We ran r2SCAN on Ge [P6_3/mmc] (hexagonal-diamond structure, in tension along [10-10], other stresses relaxed) and found that its interatomic distance for the most elongated Ge–Ge neighbor pair under 0% tensile strain is 2.455 Å, its interatomic distance for the most elongated Ge–Ge neighbor pair under 1% tensile strain is 2.467 Å, its interatomic distance for the most elongated Ge–Ge neighbor pair under 2.5% tensile strain is 2.488 Å, its interatomic distance for the most elongated Ge–Ge neighbor pair under 5% tensile strain is 2.522 Å, its interatomic distance for the most elongated Ge–Ge neighbor pair under 7.5% tensile strain is 2.561 Å and its interatomic distance for the most elongated Ge–Ge neighbor pair under 10% tensile strain is 2.603 Å.